HSE06 predicts that Co_Y in cubic yttrium oxide (space group Ia-3, no. 206) (ground-state structure at each charge state q) (remark: the supercell may bias an open shell's anisotropy; not checked against measurements) has a minimum principal component of the elastic dipole tensor for q = 0 (positive = expansive) of -14.3 eV, a P2 (q = 0), elastic dipole tensor eigenvalue with P1 ≤ P2 ≤ P3 (positive for expansion) of -11.1 eV and a maximum eigenvalue of the elastic dipole tensor Pij for q = 0 (positive = expansive) of -9.0 eV.
transition-state theory on HSE06-D3(BJ)//r2SCAN+rVV10 predicts that the reaction CH3* + H* → CH4(g) (recombinative desorption) at an adatom and the nearest rest atom (Ge-CH3 and Ge-H) on Ge(111)-2×2 adatom surface, otherwise clean (surface cell area 1.66 nm²) (remark: r2SCAN+rVV10 missed its lab check on barriers) has a log10 of the rate constant in s⁻¹ at 300 °C of -7.6, a log10 of the rate constant in s⁻¹ at 400 °C of -4.5 and a log10 of the rate constant in s⁻¹ at 500 °C of -2.2.
HSE06 predicts that interstitial Fe in tetragonal PbTiO3 (space group P4mm) (remark: this charge state isn't settled) has a nearest-neighbour Fe–O distance, charge state +4 of 1.79 Å.
harmonic transition-state theory on rev-vdW-DF2 gives the reaction CH3C(C)CH3* → CH3C(C)CH2* + H* on Al/Ru-terminated RuAl(110) (remark: this method missed its lab check on barriers) a log₁₀ of the forward rate constant kf (s⁻¹) at 200 °C of 6.6, a log₁₀ of the forward rate constant kf (s⁻¹) at 300 °C of 7.6, a log₁₀ of the forward rate constant kf (s⁻¹) at 400 °C of 8.3 and a common logarithm of the rate constant of the back reaction in s⁻¹ per site, at 300 °C and unit coverages of 4.6.
r²SCAN predicts that Cd migration by the interstitial mechanism in WC (space group P-6m2) has a q_Bader(Cd) at the transition state of 0.01 e, a m_Cd at the TS of 0 Bohr magnetons, a relaxation volume at the saddle point of 22.6 Å^3, a minimum Cd-C distance at the transition state of 2.07 Å and a minimum Cd-W distance at the transition state of 2.33 Å.
HSE06 on r2SCAN geometries gives an O atom (bonded to 1 In and 3 Zn; 3.07 Å from the defect) at an O vacancy with one H 3.0 Å away (charge -1; as H on metal; the missing O was bonded to 1 In and 2 Zn; the metals nearest to the vacant site are In at 1.5 Å, Zn at 1.7 Å, Zn at 2.6 Å, Ga at 3.1 Å and Zn at 3.1 Å) in amorphous oxide with a metal composition of In:Ga:Zn = 1:1:4 (remark: such values missed their lab check; a learned potential made the glass; metals trap two of the electrons, and in HSE06 such forms are almost never as stable as charge +1) an electric quadrupole coupling constant C_Q of the O-17 nucleus of 3.70 MHz.
r2SCAN+rVV10//rev-vdW-DF2 predicts that the reaction CHCO* → CH* + CO* on Ir(100) (remark: not checked against measurements) has a reaction energy E_rxn, non-interacting separate adsorbates of -1.47 eV.
RPBE//r2SCAN+rVV10 predicts that the reaction OH* + MeSO3H → O3SMe* + H2O (surface group's replacement) on hydroxylated TiO2 (anatase) (001), 4.7 terminal OH/nm^2 (surface cell area 1.28 nm²) (remark: not checked against measurements) has an E_ads before reaction (negative = bound) of -0.38 eV, a reaction energy ΔE, separated reactants → separated products of 0.26 eV, an E(adsorbed products) − E(separated reactants), before desorption of 0.18 eV and an energy cost of desorbing the gaseous product from the surface of 0.08 eV.